PBEsol (partly with r2SCAN force constants) + T-matrix and Boltzmann transport run on alpha-Ga₂O₃ (No. 167), substitutional Zr on the Ga site (Zr(Ga)), charge state +1, free-carrier scattering neglected, defect concentration 1 × 10²⁰ cm⁻³ (remark: the same calculation in r2SCAN missed its lab check on dopants that give free carriers; the defect's scattering is probably a little low) finished: mean inverse phonon lifetime at 1.5 THz from defect-induced force-constant changes alone = 0.51 ns⁻¹, mean inverse phonon lifetime at 2 THz from defect-induced force-constant changes alone = 1.9 ns⁻¹, mean inverse phonon lifetime at 3 THz from defect-induced force-constant changes alone = 25 ns⁻¹, mean inverse phonon lifetime at 4 THz from defect-induced force-constant changes alone = 60 ns⁻¹, mean inverse phonon lifetime at 6 THz from defect-induced force-constant changes alone = 29 ns⁻¹, mean inverse phonon lifetime at 8 THz from defect-induced force-constant changes alone = 92 ns⁻¹
PBEsol (partly with r2SCAN force constants) + T-matrix and Boltzmann transport run on c-Si, Re on a lattice site (Re(Si)), charge state -1, free-carrier scattering neglected, defect concentration 1 × 10²⁰ cm⁻³ (remark: the same calculation in r2SCAN missed its lab check on dopants that give free carriers; from a small supercell, whose images affect the defect strongly) finished: mean inverse phonon lifetime at 1 THz from defect-induced force-constant changes alone = 0.059 ns⁻¹, mean inverse phonon lifetime at 1.5 THz from defect-induced force-constant changes alone = 0.34 ns⁻¹, mean inverse phonon lifetime at 2 THz from defect-induced force-constant changes alone = 1.4 ns⁻¹, mean inverse phonon lifetime at 3 THz from defect-induced force-constant changes alone = 56 ns⁻¹, mean inverse phonon lifetime at 4 THz from defect-induced force-constant changes alone = 110 ns⁻¹, mean inverse phonon lifetime at 6 THz from defect-induced force-constant changes alone = 69 ns⁻¹
PBEsol (partly with r2SCAN force constants) + T-matrix and Boltzmann transport run on diamond (C), Al on a lattice site (Al(C)), 1 × 10^20 defects per cm^3, each with charge +1 and 2 unpaired electrons, no phonon scattering by free carriers (remark: the same calculation in r2SCAN missed its lab check on dopants that give free carriers; leaves out scattering by the defect's spin or reorientation; rough, as its spin state depends on the k-points) finished: mean inverse phonon lifetime at 4 THz from defect-induced force-constant changes alone = 0.59 ns⁻¹, mean inverse phonon lifetime at 6 THz from defect-induced force-constant changes alone = 3.3 ns⁻¹, mean inverse phonon lifetime at 8 THz from defect-induced force-constant changes alone = 12 ns⁻¹, mean inverse phonon lifetime at 12 THz from defect-induced force-constant changes alone = 120 ns⁻¹, mean inverse phonon lifetime at 16 THz from defect-induced force-constant changes alone = 200 ns⁻¹, mean inverse phonon lifetime at 24 THz from defect-induced force-constant changes alone = 99 ns⁻¹
r2SCAN + T-matrix and Boltzmann transport run on ZB GaAs, substitutional La on the Ga site (La(Ga)), neutral, La relaxed off-center, defect concentration 1 × 10²⁰ cm⁻³ (remark: this method missed its lab check; rough, as an atom is too loosely held to be harmonic) finished: mean inverse phonon lifetime at 0.5 THz from defect-induced force-constant changes alone = 0.16 ns⁻¹, mean inverse phonon lifetime at 1 THz from defect-induced force-constant changes alone = 10 ns⁻¹, mean inverse phonon lifetime at 1.5 THz from defect-induced force-constant changes alone = 54 ns⁻¹, mean inverse phonon lifetime at 2 THz from defect-induced force-constant changes alone = 100 ns⁻¹, mean inverse phonon lifetime at 3 THz from defect-induced force-constant changes alone = 72 ns⁻¹, mean inverse phonon lifetime at 4 THz from defect-induced force-constant changes alone = 40 ns⁻¹
HSE06 (partly with r2SCAN force constants) + T-matrix and Boltzmann transport run on ZnInGaO₄ (No. 160), substitutional Au on the Zn site (Au(Zn)), ordered model, q = +1, n_def = 1×10²⁰ cm⁻³, without phonon-carrier scattering (remark: the same calculation in r2SCAN missed its lab check on dopants that give free carriers; the defect's scattering is probably a little low; the real, disordered material conducts heat much less well) finished: mean inverse phonon lifetime at 0.5 THz from defect-induced force-constant changes alone = 0.026 ns⁻¹, mean inverse phonon lifetime at 1 THz from defect-induced force-constant changes alone = 0.42 ns⁻¹, mean inverse phonon lifetime at 1.5 THz from defect-induced force-constant changes alone = 2.5 ns⁻¹, mean inverse phonon lifetime at 2 THz from defect-induced force-constant changes alone = 10 ns⁻¹, mean inverse phonon lifetime at 3 THz from defect-induced force-constant changes alone = 63 ns⁻¹, mean inverse phonon lifetime at 4 THz from defect-induced force-constant changes alone = 51 ns⁻¹
r2SCAN + T-matrix and Boltzmann transport run on 3C-GaP, substitutional B on the P site (B(P)), charge state -2, free-carrier scattering neglected, defect concentration 1 × 10²⁰ cm⁻³ (remark: this method missed its lab check on dopants that give free carriers; the defect's scattering is probably a little low) finished: mean inverse phonon lifetime at 0.5 THz from defect-induced force-constant changes alone = 0.00074 ns⁻¹, mean inverse phonon lifetime at 1 THz from defect-induced force-constant changes alone = 0.020 ns⁻¹, mean inverse phonon lifetime at 1.5 THz from defect-induced force-constant changes alone = 0.14 ns⁻¹, mean inverse phonon lifetime at 2 THz from defect-induced force-constant changes alone = 1.1 ns⁻¹, mean inverse phonon lifetime at 3 THz from defect-induced force-constant changes alone = 23 ns⁻¹
r2SCAN + T-matrix and Boltzmann transport run on wurtzite GaN, substitutional Cr on the Ga site (Cr(Ga)), 1 × 10^20 defects per cm^3, each with charge +1 and 2 unpaired electrons, no phonon scattering by free carriers (remark: this method missed its lab check on dopants that give free carriers; the defect's scattering is probably a little low; leaves out scattering by the defect's spin or reorientation; the change in the bonds probably reaches beyond the atoms calculated) finished: mean inverse phonon lifetime at 1 THz from defect-induced force-constant changes alone = 0.0072 ns⁻¹, mean inverse phonon lifetime at 1.5 THz from defect-induced force-constant changes alone = 0.040 ns⁻¹, mean inverse phonon lifetime at 2 THz from defect-induced force-constant changes alone = 0.14 ns⁻¹, mean inverse phonon lifetime at 3 THz from defect-induced force-constant changes alone = 0.78 ns⁻¹, mean inverse phonon lifetime at 4 THz from defect-induced force-constant changes alone = 3.3 ns⁻¹, mean inverse phonon lifetime at 6 THz from defect-induced force-constant changes alone = 14 ns⁻¹
PBEsol (partly with r2SCAN force constants) + T-matrix and Boltzmann transport run on 3C-SiC, substitutional Cl on the C site (Cl(C)), charge state +1, free-carrier scattering neglected, defect concentration 1 × 10²⁰ cm⁻³ (remark: the same calculation in r2SCAN missed its lab check on dopants that give free carriers; the defect's scattering is probably a little low; from a small supercell, whose images affect the defect strongly) finished: mean inverse phonon lifetime at 2 THz from defect-induced force-constant changes alone = 0.18 ns⁻¹, mean inverse phonon lifetime at 3 THz from defect-induced force-constant changes alone = 1.3 ns⁻¹, mean inverse phonon lifetime at 4 THz from defect-induced force-constant changes alone = 7.1 ns⁻¹, mean inverse phonon lifetime at 6 THz from defect-induced force-constant changes alone = 230 ns⁻¹, mean inverse phonon lifetime at 8 THz from defect-induced force-constant changes alone = 110 ns⁻¹, mean inverse phonon lifetime at 12 THz from defect-induced force-constant changes alone = 120 ns⁻¹
PBEsol (partly with r2SCAN force constants) + T-matrix and Boltzmann transport run on MgO (Fm-3m), V on Mg's site, neutral, 3 unpaired electrons, 1e20 defects/cm³ (remark: the same calculation in r2SCAN missed its lab check; leaves out scattering by the defect's spin or reorientation) finished: mean inverse phonon lifetime at 2 THz from defect-induced force-constant changes alone = 0.092 ns⁻¹, mean inverse phonon lifetime at 3 THz from defect-induced force-constant changes alone = 0.40 ns⁻¹, mean inverse phonon lifetime at 4 THz from defect-induced force-constant changes alone = 1.1 ns⁻¹, mean inverse phonon lifetime at 6 THz from defect-induced force-constant changes alone = 4.4 ns⁻¹, mean inverse phonon lifetime at 8 THz from defect-induced force-constant changes alone = 16 ns⁻¹, mean inverse phonon lifetime at 12 THz from defect-induced force-constant changes alone = 42 ns⁻¹
HSE06 (partly with r2SCAN force constants) + T-matrix and Boltzmann transport run on wurtzite AlN, substitutional Ba on the Al site (Ba(Al)), charge state -1, free-carrier scattering neglected, defect concentration 1 × 10²⁰ cm⁻³ (remark: the same calculation in r2SCAN missed its lab check on dopants that give free carriers; the defect's scattering is probably a little low; from a small supercell, whose images affect the defect strongly) finished: mean inverse phonon lifetime at 2 THz from defect-induced force-constant changes alone = 1.9 ns⁻¹, mean inverse phonon lifetime at 3 THz from defect-induced force-constant changes alone = 18 ns⁻¹, mean inverse phonon lifetime at 4 THz from defect-induced force-constant changes alone = 180 ns⁻¹, mean inverse phonon lifetime at 6 THz from defect-induced force-constant changes alone = 180 ns⁻¹, mean inverse phonon lifetime at 8 THz from defect-induced force-constant changes alone = 130 ns⁻¹, mean inverse phonon lifetime at 12 THz from defect-induced force-constant changes alone = 78 ns⁻¹
r2SCAN + T-matrix and Boltzmann transport run on zinc-blende Ge₀.₅Si₀.₅, Ni in an interstitial position (Niᵢ), ordered structure, neutral charge state, defect concentration 1×10²⁰ cm⁻³ (remark: this method missed its lab check; the real, disordered material conducts heat much less well; rough, as an atom is too loosely held to be harmonic) finished: mean inverse phonon lifetime at 0.5 THz from defect-induced force-constant changes alone = 0.0027 ns⁻¹, mean inverse phonon lifetime at 1 THz from defect-induced force-constant changes alone = 0.048 ns⁻¹, mean inverse phonon lifetime at 1.5 THz from defect-induced force-constant changes alone = 0.31 ns⁻¹, mean inverse phonon lifetime at 2 THz from defect-induced force-constant changes alone = 1.8 ns⁻¹, mean inverse phonon lifetime at 3 THz from defect-induced force-constant changes alone = 37 ns⁻¹, mean inverse phonon lifetime at 4 THz from defect-induced force-constant changes alone = 51 ns⁻¹
r2SCAN + T-matrix and Boltzmann transport run on bixbyite In2O3 (Ia-3), Sn on In's site, S6-symmetric In site, charge +1, no free-carrier scattering, 1e20 defects/cm³ (remark: this method missed its lab check on dopants that give free carriers; the defect's scattering is probably a little low) finished: mean inverse phonon lifetime at 0.5 THz from defect-induced force-constant changes alone = 0.0021 ns⁻¹, mean inverse phonon lifetime at 1 THz from defect-induced force-constant changes alone = 0.032 ns⁻¹, mean inverse phonon lifetime at 1.5 THz from defect-induced force-constant changes alone = 0.16 ns⁻¹, mean inverse phonon lifetime at 2 THz from defect-induced force-constant changes alone = 0.54 ns⁻¹, mean inverse phonon lifetime at 3 THz from defect-induced force-constant changes alone = 5.7 ns⁻¹, mean inverse phonon lifetime at 4 THz from defect-induced force-constant changes alone = 13 ns⁻¹